* oxygen-vacancy–sulfur complex near the interface of an amorphous La<sub>2</sub>O<sub>3</sub> film on amorphous SiO<sub>2</sub>, depth in a-La<sub>2</sub>O<sub>3</sub> = 0.5 Å, relative to interface 1: HISS (remark: one site in one model; not checked against measurements) reaction energy for defect passivation referenced to orthorhombic S<sub>8</sub> (negative for exothermic), Fermi level at gap centre of amorphous La<sub>2</sub>O<sub>3</sub> -2.50 eV, passivation energy, H<sub>2</sub>S in and H<sub>2</sub> out, exothermic < 0, Fermi level at amorphous La<sub>2</sub>O<sub>3</sub> mid-gap -2.01 eV